CaCuO2 in P4/mmm, +1% uniaxial strain along [100] by GGA-PBEsol => electronic DOS in a window of about ±0.2 eV centered on the Fermi energy 0.177 states/eV per atom, mean carrier speed at the Fermi energy 6.669 10⁵ m/s, strain energy 0.865 meV atom⁻¹, uniaxial tensile stress (negative in compression) 2.382 GPa
ScZr3 in No. 123 by AM05 => E_f 0.03 eV/atom
Y2PtPd in Fm-3m by GGA-PBEsol => volume 20.6 Å3/atom
Ga3In2P4Sb in No. 8 by LDA => average electron effective mass 0.05 m_0
TiIr in No. 65 by LDA (remark: doubtful: it includes the strain energy of another functional's geometry) => E_f -0.89 eV/atom
Rb2NaRhI6 in No. 164 by HSE => computed band gap 2.17 eV
BeZn2Te3 in No. 156 by rev-vdW-DF2 => E_f -0.38 eV/atom
Sr4Zn in No. 139 by r²SCAN => elastic stiffness c33 28.85 GPa, elastic stiffness c44 10.21 GPa, Voigt-Reuss-Hill Poisson ratio ν_VRH 0.238, longitudinal wave speed cL in a polycrystal 3.084 km/s, vt (polycrystal) 1.808 km/s, elastic Debye temperature θD 168.2 K
Mg2HgZn2Se5 in No. 119, at 2 GPa by LDA+U => computed minimum direct band gap 1.097 eV
AgAlCOCl4 in No. 2 by optB88-vdW (remark: doubtful: it includes the strain energy of another functional's geometry) => E_f -1.22 eV/atom
SnAgGe in No. 216, on the lattice of SnPtGe by LDA (remark: doubtful) => mean carrier speed at the Fermi energy 9.206 10⁵ m/s
Zn3Al in No. 187 by HISS => electronic DOS in a window of about ±0.2 eV centered on the Fermi energy 0.299 states/eV per atom